Computed values

SrPd8Cu4 (I4/mmm, #139) by r2SCAN -> ΔHf -0.23 eV atom⁻¹